First-principles data

With DFT-PBE, we obtain for rhombohedral Ni₂ZrTiO₆ (No. 146) a volume of 10.9 Å³ per atom.